DFT results

At the HSE level, the P_Si–P_Si center in Si (remark: shallow levels aren't counted) shows a most positive stable charge state of 2 e and a q_min (most negative stable charge) of 0 e.
At the HSE level, the Sr_Hf–Va_O center in m-HfO2 (remark: the host may rearrange around Sr_Hf–v_O(+2); a lower state of Sr_Hf–v_O(+2) may be missing; shallow levels aren't counted) shows a most positive stable charge state of 2 e.
At the HSE level, the Sn_Ga–Va_Ga center in GaAs (remark: Sn_Ga–v_Ga can rearrange into a lower defect; shallow levels aren't counted) shows a most positive stable charge state of 0 e and a q_min (most negative stable charge) of -2 e.
At the HSE level, the B_Ga–In_Ga center in GaN (remark: shallow levels aren't counted) shows a most positive stable charge state of 1 e and a q_min (most negative stable charge) of 0 e.
At the HSE level, the Y_Zr–Y_Zr center in ZrSiO4 (I4_1/amd) (remark: shallow levels aren't counted) shows a most positive stable charge state of 0 e and a q_min (most negative stable charge) of -2 e.
According to HSE, Ge on Si's site next to S on O's site in α-quartz SiO2 (P3221) (remark: Ge_Si–S_O(+3) may not be converged; the host may rearrange around Ge_Si–S_O(+3); shallow levels aren't counted) has a most positive stable charge state of 3 e.
According to HSE, the N_O–Va_Al center in theta-Al2O3 (remark: N_O–v_Al(+4) may not be converged; N_O–v_Al can rearrange into a lower defect; shallow levels aren't counted) has a most positive stable charge state of 4 e.
According to HSE, Zr on Si's site in β-Si3N4 (P63/m) (remark: shallow levels aren't counted) has a most positive stable charge state of 0 e.
According to HSE, the C_O–Sc_Zr center in baddeleyite (ZrO2) (remark: shallow levels aren't counted) has a most positive stable charge state of 5 e and a q_min (most negative stable charge) of -3 e.
At the HSE level, the Mg_Ga–Va_O center in β-Ga2O3 (C2/m) (remark: shallow levels aren't counted) shows a most positive stable charge state of 1 e and a q_min (most negative stable charge) of -1 e.
At the HSE level, the F_O defect in rutile TiO2 (P4_2/mnm) (remark: sensitive to the host's soft mode; shallow levels aren't counted) shows a most positive stable charge state of 1 e and a q_min (most negative stable charge) of 0 e.
At the HSE level, the Mg_In–N_O center in bixbyite In2O3 (Ia-3) (remark: the host may rearrange around Mg_In–N_O(+4); shallow levels aren't counted) shows a most positive stable charge state of 4 e.
According to HSE, the Mg_Si–P_Si center in 4H-SiC (remark: shallow levels aren't counted) has a most positive stable charge state of 1 e and a q_min (most negative stable charge) of -1 e.
At the HSE level, the F_i defect in CaF2 (Fm-3m) (remark: the host may rearrange around F_i(+1); shallow levels aren't counted) shows a most positive stable charge state of 1 e.
According to HSE, the Mg_B–N_B center in hexagonal BN (remark: shallow levels aren't counted) has a most positive stable charge state of 2 e.
According to HSE, a vacancy of W next to a vacancy of W in 2H-WSe2 (P63/mmc) (remark: shallow levels aren't counted) has a most positive stable charge state of 0 e.